* InGa2As3 (Cc, #9), Mg_In: DD-RSH-CAM acceptor level (0/1-) above Ev 0.02 eV, acceptor level (0/1-) below Ec 1.13 eV
* Ti2Ru3As2 (R3m), C on As's site, site 3a at 0 0 0.25: r²SCAN with HSE06 band edges acceptor level (0/1-) above Ev 0.00 eV, acceptor level (0/1-) below Ec 0.89 eV
* MgZnSe2 (R3m, #160), Se_Zn: r²SCAN+rVV10 with HSE06 band edges double donor level (2+/1+) above Ev 0.28 eV, double donor level (2+/1+) below Ec 2.49 eV, donor level (1+/0) above Ev 0.81 eV, donor level (1+/0) below Ec 1.96 eV, acceptor level (0/1-) above Ev 1.90 eV, acceptor level (0/1-) below Ec 0.86 eV
* Tb3Cu3Sb4 (I-43d, #220), H_i: HSE (remark: 4f levels left out) donor level (1+/0) above Ev 0.58 eV, donor level (1+/0) below Ec 0.00 eV
* ZrO2 (Pca21), Na on Zr's site: HSE acceptor level (0/1-) above Ev 1.02 eV, acceptor level (0/1-) below Ec 4.48 eV, transition level (1-/3-) above Ev 1.52 eV, transition level (1-/3-) below Ec 3.99 eV
* hafnon (HfSiO4), La_Hf–Y_Hf complex: HSE acceptor level (0/1-) above Ev 0.50 eV, acceptor level (0/1-) below Ec 6.74 eV, double acceptor level (1-/2-) above Ev 0.86 eV, double acceptor level (1-/2-) below Ec 6.38 eV
* Ag2SnSe3 (Imm2, #44), N_Se, on the 2b lattice site at 0, 0.5, 0.27: HSE acceptor level (0/1-) above Ev 0.08 eV, acceptor level (0/1-) below Ec 0.03 eV
* rutile SnO2, Nb_Sn–Sb_Sn complex: PBE0 double donor level (2+/1+) above Ev 3.16 eV
* Ba2ScSbO6 (Fm-3m), Sc vacancy: HSE (remark: further charges may be stable) transition level (0/3-) above Ev 1.14 eV, transition level (0/3-) below Ec 4.21 eV
* wurtzite AlN (P63mc), Cr on Al's site: r²SCAN with HSE06 band edges acceptor level (0/1-) above Ev 3.94 eV, acceptor level (0/1-) below Ec 1.66 eV, double acceptor level (1-/2-) above Ev 5.14 eV, double acceptor level (1-/2-) below Ec 0.46 eV
* X2-Lu2SiO5 (C2/c, #15), Vac_O, 8f site, fractional coordinates 0.09, 0.49, 0.14: r²SCAN with HSE06 band edges (remark: further charges may be stable) transition level (2+/0) above Ev 3.52 eV, transition level (2+/0) below Ec 2.73 eV
* Ba2GeO4 (P2_1/c, #14), K_Ba, 4e site (0.32, 0.66, 0.58): r²SCAN with HSE06 band edges acceptor level (0/1-) above Ev 1.28 eV, acceptor level (0/1-) below Ec 4.54 eV
* WMoSe4 (P-6m2, #187), Nb_W: r²SCAN+rVV10 with HSE06 band edges acceptor level (0/1-) above Ev 0.09 eV, acceptor level (0/1-) below Ec 1.33 eV
* MgMoTeO6 (P2_12_12, #18), Mo_Te: HSE double donor level (2+/1+) above Ev 1.68 eV, double donor level (2+/1+) below Ec 2.52 eV, donor level (1+/0) above Ev 2.51 eV, donor level (1+/0) below Ec 1.68 eV, acceptor level (0/1-) above Ev 3.33 eV, acceptor level (0/1-) below Ec 0.86 eV
* weberite-type Y3TaO7 (C222_1, #20), Fe_Ta: r²SCAN with HSE06 band edges (remark: further charges may be stable) donor level (1+/0) above Ev 0.71 eV, donor level (1+/0) below Ec 4.44 eV, acceptor level (0/1-) above Ev 1.62 eV, acceptor level (0/1-) below Ec 3.53 eV, double acceptor level (1-/2-) above Ev 2.08 eV, double acceptor level (1-/2-) below Ec 3.07 eV
* Y2ZnSe4 spinel, Zr_Y: r²SCAN+rVV10 with HSE06 band edges (remark: Its formation energy is below zero at every Fermi level, so either the crystal takes up this defect in bulk, or a competing phase that would limit it isn't listed) donor level (1+/0) above Ev 1.04 eV, donor level (1+/0) below Ec 0.01 eV
* InAlN2 (Pna2_1, #33), C_N, on the 4a site, fractional coordinates 0.1, 0.15, 0.41: r²SCAN with HSE06 band edges transition level (3+/1+) above Ev 0.41 eV, transition level (3+/1+) below Ec 2.37 eV, donor level (1+/0) above Ev 0.83 eV, donor level (1+/0) below Ec 1.94 eV, acceptor level (0/1-) above Ev 1.47 eV, acceptor level (0/1-) below Ec 1.31 eV
* Ca(N3)2 (Fddd), O on N's site, site 32h at 0.03 0.31 1.0: r²SCAN with HSE06 band edges donor level (1+/0) above Ev 1.79 eV, donor level (1+/0) below Ec 2.97 eV, acceptor level (0/1-) above Ev 2.55 eV, acceptor level (0/1-) below Ec 2.21 eV
* Sr2Zr3O8 (C2/m), Zr vacancy, site 4h at 0 0.26 0.5: r²SCAN with HSE06 band edges (remark: further charges may be stable) triple donor level (3+/2+) above Ev 0.91 eV, triple donor level (3+/2+) below Ec 4.60 eV, double donor level (2+/1+) above Ev 1.23 eV, double donor level (2+/1+) below Ec 4.27 eV, transition level (1+/1-) above Ev 1.52 eV, transition level (1+/1-) below Ec 3.98 eV
* Ca5Bi3F (I4/mcm, #140), Dy_Ca, crystallographic site 4c, frac. coords. [0, 0, 0]: HSE (remark: 4f levels left out) donor level (1+/0) above Ev 0.42 eV, donor level (1+/0) below Ec 0.00 eV
* BaSi2O2N2 (Pbcn, #60), Vac_N: r²SCAN with HSE06 band edges acceptor level (0/1-) above Ev 4.02 eV, acceptor level (0/1-) below Ec 0.42 eV
* InTe (R3m, #160), Br_Te, on the 3a site, fractional coordinates 0, 0, 0.28: HSE transition level (1+/1-) above Ev 0.77 eV, transition level (1+/1-) below Ec 0.24 eV
* ScVO2(SeO3)2 (P21/c), V on Sc's site: r²SCAN with HSE06 band edges double donor level (2+/1+) above Ev 0.94 eV, double donor level (2+/1+) below Ec 3.02 eV, donor level (1+/0) above Ev 1.83 eV, donor level (1+/0) below Ec 2.12 eV, acceptor level (0/1-) above Ev 3.07 eV, acceptor level (0/1-) below Ec 0.88 eV
* Sr2Zn2O2SeS (P3m1, #156), N_Se: r²SCAN with HSE06 band edges (remark: further charges may be stable) acceptor level (0/1-) above Ev 0.97 eV, acceptor level (0/1-) below Ec 2.13 eV